BaIr<sub>2</sub>B<sub>2</sub> [I4/mmm] / r2SCAN / density: 10.17 g/cm3 / formation energy with respect to competing phases: -32 meV per atom / cohesive energy E<sub>c</sub>: 6.32 eV per atom / density of states at the Fermi energy: 0.23 per eV per atom
LiTl5O8 [F-43m], (110) surface / r2SCAN (remark: on (110), nearest to O) / activation barrier E<sub>a</sub> for H<sub>2</sub>(ads) dissociation calculated with the r2SCAN functional: 0.73 eV / ΔE‡_diss from H<sub>2</sub>(g) (r²SCAN): 0.641 eV / r2SCAN transition-state energy for H<sub>2</sub> dissociation: 0.64 eV
Y<sub>7</sub>Pd<sub>40</sub>PtSn<sub>8</sub> [I4/mmm], ISPIN = 1 / r2SCAN / volume: 17.8 Å^3/atom
Ni3B [Pnma], (201) surface, no spin / PBEsol / γ<sub>surf</sub>: 2.71 J/m^2
GaAlSb<sub>2</sub> [R3m] / DD-RSH-CAM / calculated DD-RSH-CAM band gap: 1.16 eV
AgZn<sub>2</sub>AlSe<sub>4</sub>(001) surface [I-42m] / r²SCAN+rVV10 / γ<sub>surf</sub>: 0.59 J/m^2
Cu<sub>2</sub>MgSiS<sub>4</sub> [Pmn2<sub>1</sub>] / HSE06 / calculated VBM–CBM gap: 3.13 eV; vs observed: band gap = 3.2 eV (orthorhombic)
CuAl<sub>3</sub>As<sub>2</sub>Se<sub>2</sub>(001) surface [P-4m2] / HSE06, as a correction to r²SCAN+rVV10 / ionisation potential at the HSE06 level: 5.45 eV / HSE06 electron affinity: 3.43 eV
Cu9Ag [Pmmm], (015) surface / r2SCAN / γ<sub>surf</sub>: 1.47 J/m^2
Ca<sub>5</sub>Ac<sub>2</sub> [I4/mmm] / r2SCAN / shear modulus G: 11 GPa / tensile modulus: 27 GPa
Cs<sub>5</sub>Ga<sub>3</sub>Se<sub>7</sub> [C2/m] / DD-r²SCANH with spin-orbit coupling / excess of the smallest direct bandgap over the fundamental bandgap at the DD-r2SCANH level: 0.02 eV
Mn3Fe9Rh [P1], (010) surface / r2SCAN / γ<sub>surf</sub>: 2.29 J/m^2
HgSb<sub>2</sub>O<sub>6</sub> [P-31m], neutral vacancy on the oxygen sublattice / r2SCAN / change in net magnetic moment per vacancy: 0.00 μ_B
Nd<sub>5</sub>Ir<sub>2</sub>Bi [I4/mcm] / r2SCAN / density: 9.64 g/cm3 / formation energy with respect to competing phases: 26 meV per atom / density of states at the Fermi energy: 0.74 per eV per atom
BPt3Zn [R-3m, rhombohedral] / r2SCAN / enthalpy of formation: -0.43 eV per atom
L10 FeNi / PET-OMATPES scaled to r²SCAN, in a cluster expansion on structures that the potential relaxed and DFT didn't / critical temperature for disordering from a machine-learned interatomic potential's cluster expansion, scaled to density functional theory: 1060 K / onset temperature of the fully disordered phase (DFT-scaled ML-potential cluster expansion): 1080 K / degree of antisite disorder at T = 1000 K from an ML-potential cluster expansion rescaled to DFT: 13.4 % / E<sub>ord</sub> (MLIP-CE, scaled to DFT): 64 meV per atom